We ran B3LYP-D4/C-PCM on the third transition state in the aqueous cleavage of the Si-N bond of Si(NH2)F2-NH2 (a cluster model of silicon nitride) by HF with H3O⁺ (3 further explicit waters, etchant at 1 mol/L, its parts already together, associative path; at this point: Si-O forms) and found that its Si–N(leaving group) distance is 1.869 Å, its imag. freq. (abs. value) is 40 1/cm, its Si-O distance (forming bond) is 3.161 Å and its attack angle relative to the bond to the leaving group is 101 °.
When the first intermediate for Si-N bond breaking with aqueous OH⁻ as the etching species (SiCN represented by the Si(OH)3-NHCH3 cluster) (3 further explicit waters, etchant at 1 mol/L, associative path; at this point: adduct) is calculated with B3LYP-D4/C-PCM, the Si–N(leaving group) distance is 1.770 Å.
When gaseous Si(NH3)⁻ (quartet, in loosely held pieces, anion of: amminesilicon) is calculated with ωB97X-D3(BJ), the r(Si-N) is 3.837 Å.
We ran B3LYP-D4/C-PCM on the first transition state in the aqueous cleavage of the Si-N bond of Si(NH2)3-N(SiH3)2 (a cluster model of silicon nitride) by H2SO4 (3 further explicit waters, etchant at 1 mol/L, its parts already together, associative path; at this point: Si-O forms) and found that its Si–N(leaving group) distance is 1.692 Å, its imag. freq. (abs. value) is 45 1/cm, its Si-O distance (forming bond) is 2.709 Å and its attack angle relative to the bond to the leaving group is 85 °.
We ran B3LYP-D4/C-PCM on the intermediate in the aqueous cleavage of the Si-N bond of Si(NHSiH3)2F-NHSiH3 (a cluster model of silicon nitride) by H3PO4 with H3O⁺ (3 further explicit waters, etchant at 1 mol/L, its parts already together, associative path; at this point: adduct) and found that its Si–N(leaving group) distance is 1.875 Å, its new Si–O bond length is 1.834 Å and its new bond–leaving group bond angle is 88 °.
When the first transition state in the aqueous cleavage of the Si-N bond of Si(OH)2-NH in the ring Si(OH)2NH(SiH2NH) (a cluster model of silicon nitride) by HF with H3O⁺ (3 further explicit waters, etchant at 1 mol/L, its parts already together, associative path; at this point: Si-F forms and 2 H transfers) is calculated with B3LYP-D4/C-PCM, the Si–N(leaving group) distance is 1.907 Å, the imag. freq. (abs. value) is 111 1/cm, the Si-F distance (forming bond) is 2.338 Å and the attack angle relative to the bond to the leaving group is 164 °.
When the third transition state in the aqueous cleavage of the Si-N bond of SiF3-N(SiH3)2 (a cluster model of silicon nitride) by HF with H3PO4 (3 further explicit waters, etchant at 1 mol/L, its parts already together, associative path; at this point: Si-O forms) is calculated with B3LYP-D4/C-PCM, the Si–N(leaving group) distance is 1.942 Å, the imag. freq. (abs. value) is 48 1/cm, the Si-O distance (forming bond) is 2.988 Å and the attack angle relative to the bond to the leaving group is 94 °.
When the first transition state for H3PO4-assisted hydrolysis of the Si–N bond in the silicon nitride cluster model Si(NH2)2F-NH2 in aqueous solution (3 further explicit waters, etchant at 1 mol/L, associative path; at this point: Si-O forms) is calculated with B3LYP-D4/C-PCM, the Si–N(leaving group) distance is 1.821 Å, the imag. freq. (abs. value) is 74 1/cm, the Si-O distance (forming bond) is 2.935 Å and the attack angle relative to the bond to the leaving group is 71 °.
When the second transition state for Si–N bond cleavage by aqueous F⁻ in the SiCN cluster model Si(CH3)2(NH2)-NHSiH3 (3 further explicit waters, etchant at 1 mol/L, associative path; at this point: Si-N breaks and H transfer) is calculated with B3LYP-D4/C-PCM, the Si–N(leaving group) distance is 2.026 Å and the imag. freq. (abs. value) is 1081 1/cm.
When the second intermediate in the aqueous cleavage of the Si-N bond of SiF3-NHSiH3 (a cluster model of silicon nitride) by HF with acetic acid (3 further explicit waters, etchant at 1 mol/L, its parts already together, associative path; at this point: adduct) is calculated with B3LYP-D4/C-PCM, the Si–N(leaving group) distance is 1.930 Å.
We ran B3LYP-D4/C-PCM on the first intermediate in the HF-assisted hydrolysis of the Si-N bond of the silicon nitride cluster model Si(NH2)3-NHSiH3 in aqueous solution (3 further explicit waters, etchant at 1 mol/L, associative path; at this point: adduct) and found that its Si–N(leaving group) distance is 1.727 Å, its new Si–O bond length is 2.030 Å and its new bond–leaving group bond angle is 89 °.
We ran B3LYP-D4/C-PCM on the third transition state in the aqueous cleavage of the Si-N bond of Si(NH2)3-NHSi(NH2)3 (a cluster model of silicon nitride) by acid hydrolysis with H3O⁺ (3 further explicit waters, etchant at 1 mol/L, associative path; at this point: H transfer) and found that its Si–N(leaving group) distance is 1.751 Å and its imag. freq. (abs. value) is 919 1/cm.
We ran B3LYP-D4/C-PCM on the third intermediate in the aqueous cleavage of the Si-N bond of SiF3-N(SiH3)2 (a cluster model of silicon nitride) by water (helped by H2PO4⁻) (3 further explicit waters, etchant at 1 mol/L, associative path; at this point: adduct) and found that its Si–N(leaving group) distance is 1.756 Å, its new Si–O bond length is 1.665 Å and its new bond–leaving group bond angle is 123 °.
When the fourth transition state in the aqueous cleavage of the Si-N bond of Si(NHSiH3)2F-NHSiH3 (a cluster model of silicon nitride) by HF with HCl (3 further explicit waters, etchant at 1 mol/L, its parts already together, associative path; at this point: H transfer) is calculated with B3LYP-D4/C-PCM, the Si–N(leaving group) distance is 1.985 Å and the imag. freq. (abs. value) is 463 1/cm.
When the second transition state in the aqueous cleavage of the Si-N bond of Si(NHSiH3)2(OH)-NHSiH3 (a cluster model of silicon nitride) by NH2OH (by its O) (3 further explicit waters, etchant at 1 mol/L, associative path; at this point: H transfer) is calculated with B3LYP-D4/C-PCM, the Si–N(leaving group) distance is 1.728 Å and the imag. freq. (abs. value) is 1107 1/cm.
We ran B3LYP-D4/C-PCM on the sixth transition state in the aqueous cleavage of the Si-N bond of Si(NH2)2F-NHSiH3 (a cluster model of silicon nitride) by HF (6 further explicit waters, etchant at 1 mol/L, associative path; at this point: H transfer) and found that its Si–N(leaving group) distance is 2.002 Å and its imag. freq. (abs. value) is 951 1/cm.